Relaxed structures from a DFT study of interstitial O near the interface of HfO2/SiO2 on Si(110)

They can include metastable forms and reference structures, such as a clean host or a free molecule. Learned potentials proposed many of the starting structures, and made any amorphous part.

A periodic cell (H8Hf68O261Si244), relaxed in HSE06:
581
Lattice="10.8885 11.549 0 -10.8885 11.549 0 -0.6497 0.8591 35.8661" pbc="T T T"
Si 2.416 5.85 0.177
Si -4.153 7.968 0.246
Si -8.331 9.856 0.245
Si 2.56 9.856 0.249
Si 2.413 17.402 0.176
Si -2.85 5.991 0.285
Si 1.191 7.903 0.323
Si 6.728 7.969 0.267
Si -2.964 10.031 0.327
Si 7.917 10.033 0.341
Si -2.856 17.541 0.292
Si 1.186 19.454 0.328
Si -4.11 15.504 0.357
Si 6.78 15.506 0.359
Si 1.129 3.935 0.539
Si -4.368 11.921 0.51
Si 6.515 11.925 0.527
Si -2.764 13.593 0.516
Si 8.121 13.592 0.526
Si -8.284 13.677 0.471
Si 2.604 13.682 0.473
Si 1.128 15.488 0.54
Si -9.64 11.768 0.566
Si 1.251 11.77 0.559
Si 3.945 5.956 2.081
Si 3.946 17.51 2.074
Si -5.562 7.902 2.16
Si 5.322 7.901 2.185
Si -6.982 9.791 2.205
Si 3.905 9.792 2.221
Si -1.53 5.97 2.271
Si -0.149 7.909 2.283
Si -1.538 9.847 2.257
Si -5.521 15.61 2.274
Si 5.367 15.613 2.274
Si -1.537 17.524 2.281
Si -0.154 19.461 2.291
Si -1.546 21.397 2.271
Si -1.433 2.091 2.424
Si -0.175 4.047 2.443
Si -5.69 11.746 2.379
Si -0.104 11.715 2.447
Si 5.195 11.749 2.401
Si -1.429 13.644 2.412
Si -6.936 13.717 2.373
Si 3.95 13.723 2.377
Si -0.177 15.604 2.443
Si -0.107 0.163 2.457
Si 2.611 5.978 4.107
Si -4.248 7.885 4.131
Si 2.613 17.538 4.101
Si -2.861 5.986 4.198
Si 1.213 7.883 4.2
Si 6.63 7.889 4.163
Si -8.303 9.788 4.172
Si -2.874 9.802 4.193
Si 2.587 9.788 4.192
Si 8.007 9.803 4.211
Si -4.225 11.731 4.21
Si 6.653 11.728 4.24
Si -2.885 13.667 4.244
Si -4.213 15.616 4.223
Si 6.675 15.615 4.223
Si -2.869 17.541 4.211
Si 1.204 19.436 4.213
Si 1.235 4.074 4.294
Si -9.625 11.725 4.31
Si 1.272 11.73 4.295
Si -8.325 13.693 4.259
Si 2.56 13.706 4.262
Si 7.997 13.662 4.257
Si 1.234 15.643 4.293
Si -1.485 5.963 6.107
Si 3.927 5.971 6.088
Si -5.584 7.879 6.058
Si -0.124 7.882 6.134
Si 5.29 7.885 6.095
Si -6.923 9.807 6.079
Si -1.494 9.804 6.114
Si 3.947 9.807 6.122
Si -5.583 11.749 6.109
Si -0.143 11.741 6.143
Si 5.289 11.743 6.142
Si -6.939 13.679 6.147
Si -1.477 13.692 6.143
Si -5.589 15.605 6.127
Si 5.299 15.606 6.127
Si -1.517 17.534 6.138
Si 3.93 17.523 6.081
Si -1.519 21.354 6.144
Si -1.511 2.122 6.175
Si -0.136 4.046 6.2
Si 10.731 11.735 6.165
Si 3.946 13.681 6.152
Si -0.136 15.627 6.2
Si -0.138 19.439 6.155
Si -4.187 7.85 7.934
Si -2.844 5.945 8.002
Si 6.616 7.884 8.027
Si -8.289 9.818 7.998
Si -2.872 9.803 8.025
Si -9.649 11.738 8.034
Si 1.237 11.74 8.02
Si -4.161 11.784 7.968
Si -2.893 17.529 8.04
Si 2.587 17.51 8.049
Si 1.217 4.044 8.134
Si 2.588 5.957 8.057
Si 1.241 7.895 8.051
Si 2.591 9.817 8.056
Si 7.979 9.803 8.06
Si 6.639 11.747 8.059
Si -8.306 13.676 8.062
Si -2.829 13.709 8.064
Si 2.582 13.678 8.066
Si 8.008 13.672 8.102
Si -4.241 15.595 8.054
Si 1.219 15.597 8.131
Si 6.647 15.596 8.054
Si 1.243 19.449 8.065
Si -5.539 7.827 9.821
Si -6.731 9.825 9.756
Si -5.511 11.806 9.848
Si -1.47 5.99 9.9
Si 5.248 7.88 9.947
Si -0.184 11.724 9.855
Si -1.468 17.543 9.903
Si -0.186 23.259 9.875
Si -1.479 2.112 10.014
Si 3.918 5.924 10.024
Si -0.13 7.909 9.955
Si -1.526 9.808 9.958
Si 3.911 9.82 10.023
Si 5.267 11.748 9.966
Si -6.987 13.664 10.004
Si -1.474 13.669 10.007
Si 3.895 13.684 10.016
Si -5.583 15.565 9.994
Si 5.301 15.581 9.992
Si 3.919 17.495 10.008
Si -0.136 19.467 9.974
Si -1.541 21.357 9.976
Si -0.158 4.062 10.066
Si -0.152 15.619 10.065
O -7.367 9.844 11.257
Si -4.212 7.889 11.737
Si 1.122 11.729 11.743
Si -2.818 6.009 11.781
Si 6.697 7.872 11.777
Si -9.849 11.758 11.819
Si -4.228 11.753 11.801
Si 6.663 11.761 11.839
Si 2.366 13.716 11.843
Si -4.036 15.562 11.789
Si 6.847 15.576 11.787
Si -2.806 17.541 11.788
Si 1.243 7.859 11.867
Si -2.858 9.816 11.914
Si 8.028 9.816 11.94
Si -8.516 13.694 11.852
Si 1.146 19.365 11.95
Si 2.543 5.93 11.978
Si 2.515 9.837 11.956
Si -2.792 13.593 11.964
Si 8.089 13.607 11.968
Si 2.55 17.504 11.986
Si 1.034 4.052 12.117
Si 1.038 15.625 12.118
Si -8.604 9.829 12.332
Si -5.758 11.945 13.547
Si -5.512 15.64 13.519
Si 5.371 15.639 13.519
Si -5.541 8.014 13.644
Si 5.144 11.972 13.586
Si -7.04 13.876 13.59
Si 3.835 13.884 13.589
Si 5.371 7.998 13.673
Si 4.086 9.913 13.732
Si -0.143 11.706 13.686
Si -0.217 23.297 13.741
Si -1.617 5.993 13.779
Si 4.069 5.991 13.789
Si -0.088 7.778 13.769
Si -1.41 9.683 13.828
Si -1.682 17.499 13.83
Si 4.078 17.545 13.793
Si -0.16 19.276 13.849
Si -6.846 9.912 13.9
Si -1.423 21.231 13.863
Si -1.737 1.92 14.125
Si -0.466 3.986 14.132
Si -1.677 13.438 14.095
Si -0.457 15.529 14.138
O -9.735 11.926 14.696
O 1.216 11.868 14.66
H -4.961 12.199 14.75
H 5.874 12.223 14.828
H -2.6 6.197 14.878
O -4.48 8.344 14.857
H -2.713 17.641 14.895
O 6.333 8.338 14.96
O -7.585 14.313 15.116
O 3.293 14.324 15.116
O 0.814 7.792 15.176
O -5.254 15.499 15.188
O 5.631 15.497 15.188
O 0.801 19.298 15.22
O 3.505 5.458 15.276
O -2.134 9.341 15.277
O 3.51 17.016 15.281
O -2.174 20.899 15.297
O 3.834 9.701 15.357
O -2.644 13.032 15.395
O 8.186 13.054 15.422
O -6.763 9.738 15.541
O 0.216 4.222 15.643
O 0.223 15.772 15.649
Si -6.778 15.568 15.833
Si 4.109 15.573 15.835
Si -3.631 9.235 15.897
Si 7.235 9.239 15.942
O -4.034 10.799 16.093
O 6.81 10.799 16.122
Si -9.669 11.528 16.245
Si 1.237 11.533 16.227
O 0.432 21.672 16.338
O 0.417 10.147 16.354
Si 0.901 8.618 16.551
Si -3.274 12.139 16.62
Si 7.579 12.141 16.641
Si 0.934 20.156 16.572
Si 3.421 9.902 16.884
O 2.679 11.343 16.915
O -8.21 11.352 16.895
Si -7.418 9.942 16.967
O 0.491 12.686 17.011
O -10.427 12.634 17.079
Si -0.162 4.493 17.18
O 2.393 8.672 17.173
Si -0.158 16.042 17.185
O 2.44 20.244 17.159
O -1.519 5.371 17.345
O -3.77 8.492 17.313
O -1.512 16.927 17.346
O 7.15 8.5 17.358
O -6.848 15.46 17.422
O 4.041 15.463 17.424
O -4.357 12.967 17.524
O 6.499 12.966 17.544
O -2.109 11.659 17.641
O 8.753 11.655 17.649
O -0.076 8.036 17.669
O -0.017 19.591 17.718
O -0.488 3.157 18.019
O 1.023 5.252 17.98
O -0.49 14.706 18.023
O 1.02 16.802 17.994
O 4.495 9.914 18.092
O -6.393 9.996 18.21
Si 0.452 1.928 18.425
Si 0.46 13.471 18.396
O -3.863 5.888 18.633
O -3.847 17.443 18.645
Si -2.274 5.757 18.697
Si -2.258 17.311 18.703
O -8.974 13.861 19.015
O 1.915 13.86 19.004
O -1.937 7.338 19.132
Si -4.384 13.353 19.107
Si 6.501 13.358 19.122
O -1.913 18.888 19.145
Hf -4.065 7.942 19.154
Si -0.435 8.005 19.219
Hf -4.046 19.493 19.188
O -3.59 14.714 19.347
O 7.293 14.722 19.346
Hf -7.25 15.27 19.339
Hf 3.637 15.27 19.341
Si -0.413 19.554 19.257
Hf -1.794 11.135 19.494
Hf 9.105 11.142 19.503
Si 1.22 5.542 19.582
O -0.125 12.561 19.637
Si 1.22 17.08 19.599
O -0.137 1.039 19.679
O -6.138 7.92 19.68
O 4.764 7.915 19.67
Si -6.689 9.491 19.733
Si 4.213 9.489 19.651
O -5.89 13.613 19.747
O 2.805 5.567 19.812
O 4.997 13.614 19.762
O 2.805 17.112 19.818
O -3.22 9.629 19.875
O 7.709 9.631 19.888
O 0.557 6.983 19.968
O -0.546 9.439 19.959
O -3.65 12.159 19.974
O 7.253 12.172 19.982
O 0.561 18.517 20.01
O -0.523 20.994 19.987
O -1.917 5.002 20.082
O 2.725 9.806 20.135
O -1.906 16.546 20.085
O -8.19 9.803 20.176
O 0.546 4.375 20.466
O 0.553 15.904 20.476
O -5.885 16.344 20.494
O 4.999 16.347 20.501
Hf -3.914 4.563 20.722
O 5.228 10.136 20.725
Hf -3.907 16.109 20.718
O -5.695 10.099 20.845
O -4.203 6.735 21.007
O -4.199 18.279 21.015
Hf -9.287 13.02 21.084
Hf 1.598 13.014 21.064
O -7.898 14.505 21.128
O 2.985 14.501 21.125
Hf 4.484 6.653 21.423
Hf 4.485 18.204 21.435
O -1.865 11.288 21.53
O 9.019 11.292 21.541
Hf -3.985 10.767 21.623
Hf 6.902 10.768 21.608
O -7.727 12.043 21.821
O 3.16 12.036 21.795
Hf -0.81 4.676 21.92
Hf -0.806 16.21 21.925
O 3.085 7.975 22.028
O -10.18 11.213 22.01
O 0.71 11.201 21.984
Hf -6.308 13.664 21.981
Hf 4.576 13.658 21.978
O -1.352 7.452 22.095
Hf 2.477 10.003 22.144
O -4.512 14.626 22.064
O 6.372 14.623 22.063
O -1.356 19.013 22.106
O 3.088 19.528 22.051
Hf -0.902 9.438 22.233
Hf -8.419 10.01 22.181
Hf -0.91 20.995 22.247
O -2.831 5.038 22.514
O -2.823 16.585 22.514
O -3.093 9.216 22.605
O -5.235 12.028 22.637
O 5.644 12.014 22.63
O -3.109 20.766 22.606
O -1.456 2.898 22.703
O -1.455 14.434 22.706
O 1 2.177 22.827
O 3.392 5.585 22.791
Hf -3.162 7.129 22.808
O 1.001 13.71 22.818
O 3.389 17.132 22.796
Hf -3.162 18.676 22.816
O 0.941 8.785 22.942
O 0.51 5.558 22.981
O 0.506 17.105 22.985
O 0.934 20.337 22.962
O -5.286 7.396 23.112
O 5.598 7.401 23.106
Hf -0.758 12.432 23.238
Hf 10.124 12.444 23.245
Hf 1.774 6.981 23.451
Hf 1.77 18.528 23.458
O 3.744 14.449 23.719
O -7.138 14.454 23.721
O -7.122 10.026 23.794
O 3.774 10.023 23.764
Hf -3.326 14.455 23.755
Hf 7.56 14.464 23.752
O -1.096 10.5 23.893
O -2.668 12.525 23.88
O 8.217 12.54 23.884
O -1.106 22.059 23.904
O -4.917 16.236 24.457
O 5.969 16.233 24.458
Hf -6.881 16.399 24.532
Hf 4.005 16.394 24.534
Hf -6.019 8.492 24.629
Hf 4.869 8.496 24.624
O -4.617 10.128 24.623
O 6.269 10.13 24.635
Hf -5.934 11.683 24.58
Hf 4.954 11.683 24.578
O -2.562 6.711 24.749
Hf -8.987 13.859 24.738
Hf 1.901 13.854 24.733
O 3.328 7.112 24.833
O -4.842 13.422 24.816
O 6.04 13.424 24.81
O -2.561 18.258 24.754
O 3.327 18.657 24.839
O -10.7 12.717 25.012
O 0.189 12.71 25.008
O 2.085 4.289 25.268
O -7.768 12.34 25.258
O 3.118 12.334 25.256
O 2.083 15.833 25.27
O 0.685 6.806 25.358
Hf -2.622 10.539 25.405
Hf 8.263 10.539 25.416
O 0.685 18.353 25.363
O -2.948 3.521 25.651
O -2.945 15.069 25.65
Hf -3.749 5.446 26.017
O -5.031 7.087 26.004
O -1.224 9.19 25.983
Hf -3.748 16.994 26.018
O -5.03 18.637 26.001
O -1.226 20.738 25.987
Hf -1.097 7.32 26.113
Hf -1.097 18.868 26.119
O -1.992 12.02 26.467
O 8.896 12.023 26.472
O -6.39 9.227 26.599
O 4.495 9.229 26.596
O -5.657 11.803 26.637
O 5.232 11.806 26.637
O 3.893 5.416 26.656
Hf 6.437 13.896 26.749
O 3.892 16.963 26.659
Hf 1.75 5.684 26.806
Hf -4.448 13.896 26.753
Hf 1.752 17.23 26.808
O -9.29 13.611 26.887
O 1.596 13.608 26.885
Hf -0.101 12.079 27.048
O -3.538 9.873 27.08
O 7.351 9.872 27.09
Hf -10.989 12.081 27.05
O -6.479 14.114 27.216
O 4.406 14.116 27.214
O -2.31 6.136 27.328
O -2.31 17.684 27.331
O -9.157 10.842 27.373
O 1.731 10.84 27.374
Hf -7.645 12.358 27.413
Hf 3.243 12.358 27.412
O -4.656 15.822 27.419
O 6.229 15.823 27.417
Hf -6.435 7.338 27.467
Hf 4.454 7.34 27.463
O 0.143 4.683 27.574
O 2.441 7.546 27.606
O 0.142 16.233 27.575
O 2.441 19.094 27.609
Hf -5.187 10.213 27.919
Hf 5.697 10.214 27.918
O -0.13 7.424 27.978
O -0.131 18.974 27.982
Hf 1.118 9.044 28.271
Hf 1.117 20.594 28.271
Hf -6.493 15.742 28.429
Hf 4.396 15.741 28.431
O -0.425 1.77 28.482
O 2.456 4.564 28.475
O -0.496 10.461 28.48
O -4.053 13.149 28.508
O 6.835 13.16 28.508
O -0.427 13.317 28.479
O 2.456 16.111 28.476
O -0.495 22.012 28.483
Hf 1.036 3.056 28.703
Hf 1.035 14.604 28.702
O -5.553 8.508 28.94
O 5.333 8.509 28.938
Hf -1.121 5.683 28.982
O -6.609 11.442 29.016
O 4.279 11.443 29.016
Hf -1.12 17.233 28.985
O -5.986 17.619 29.033
O 4.9 17.618 29.038
O -8.258 13.392 29.267
O 2.63 13.391 29.267
O -2.632 4.63 29.735
O -2.825 11.292 29.701
O 8.062 11.296 29.695
O -2.631 16.179 29.736
Si -1.353 10.655 29.852
Si -1.357 22.204 29.852
Si -3.57 12.701 29.971
Si 7.318 12.705 29.968
O 0.193 4.351 30.135
O 1.752 8.963 30.072
O 0.192 15.899 30.135
O 1.751 20.514 30.071
O -6.202 14.851 30.322
O 4.684 14.851 30.326
O -1.618 9.189 30.375
O -1.628 20.739 30.374
O -1.161 6.75 30.646
Hf -5.525 7.233 30.64
Hf 5.363 7.234 30.637
Hf -6.783 12.697 30.589
Hf 4.106 12.696 30.59
O -2.555 13.75 30.63
O 8.335 13.75 30.632
O -1.161 18.3 30.65
O -0.433 11.504 30.865
O -4.859 12.459 30.903
O 6.029 12.461 30.9
O -0.441 23.051 30.871
O -3.662 7.593 31.023
O -3.663 19.138 31.025
Si -2.713 3.749 31.076
Si -2.713 15.297 31.076
Si -2.098 7.917 31.215
Si -2.1 19.467 31.217
O -6.895 8.401 31.386
O 3.997 8.404 31.386
Si 2.404 8.493 31.493
Si 2.401 20.043 31.492
O 0.435 2.327 31.643
O 0.442 13.877 31.642
Si 0.056 3.908 31.705
Si 0.057 15.457 31.705
Si -5.689 15.604 31.718
Si 5.199 15.603 31.722
O -6.042 17.151 31.707
O 4.848 17.151 31.711
O 1.806 7.047 31.908
O -4.094 15.457 31.886
O 6.795 15.457 31.886
O 1.799 18.599 31.908
O -1.494 4.089 32.112
O -7.586 11.781 32.124
O 3.308 11.779 32.126
Si -11.095 12.458 32.133
Si -0.199 12.458 32.128
O -1.493 15.634 32.112
O 1.112 4.667 32.659
O 1.996 9.52 32.657
O 1.109 16.218 32.66
O 1.993 21.072 32.654
O -1.903 8.32 32.769
O -6.455 14.666 32.82
O 4.438 14.663 32.825
O -1.905 19.871 32.771
O -1.584 12.663 32.928
O 9.299 12.662 32.937
Si -8.598 11.032 33.134
Si 2.295 11.03 33.137
O -10.011 11.802 33.115
O 0.883 11.801 33.112
Si 1.304 6.201 33.176
Si 1.298 17.753 33.177
O -0.162 6.627 33.669
O -0.167 18.177 33.673
Si -1.296 7.672 34.092
Si -1.301 19.224 34.096
Si -6.514 14.61 34.447
O 2.288 6.412 34.468
Si -1.905 12.701 34.502
Si 8.977 12.698 34.511
Si 4.375 14.613 34.453
O 2.284 17.967 34.466
O -8.131 10.931 34.694
O 2.761 10.93 34.698
O -2.445 6.869 34.892
H -5.693 8.793 34.913
H 5.178 8.798 34.941
O -2.689 11.332 34.891
O 8.19 11.331 34.902
O -2.722 14.04 34.922
O 8.162 14.038 34.932
O -8.053 14.61 34.935
O 2.834 14.621 34.937
O -2.451 18.424 34.898
O -0.621 8.824 35.006
O -5.824 13.243 34.989
O 5.056 13.245 35.007
O -5.754 15.957 34.957
O 5.138 15.958 34.958
O -0.625 20.375 35.011
O -0.498 1.246 35.245
O -0.491 12.8 35.234
H -0.463 4.62 35.267
H -0.465 16.171 35.269
